Calculated properties

## rhombohedral Y2CoTiO6 (No. 148)
PBEsol+SOC results
remark: doubtful
net spin moment: 0.2 μB/atom

## Mg4Pd3Cd (R-3m)
PBEsol+SOC results
calculated E_gap: 0.0 eV

## PtN2 (Pa-3), +1.6% biaxial strain in the (001) plane
HSE06 results
average volume per atom: 9 Å³/atom

## MgZn6Se5Te2 (R3m), +1.6% biaxial strain in the (0001) plane
r2SCAN results
effective mass of electrons: 0.13 m0

## tetragonal LaFe12 (No. 139)
PBEsol results
enthalpy of formation: 0.1 eV atom⁻¹

## tetragonal Ni2CuSn (No. 123)
PET-OMat-S (machine-learned potential) results
enthalpy of formation: -0.1 eV atom⁻¹

## HfPtS4 (P1)
r2SCAN+D3(BJ) results
enthalpy of formation: -1.1 eV atom⁻¹

## trigonal KOsAlH6 (No. 149)
PBEsol results
enthalpy of formation: -0.3 eV atom⁻¹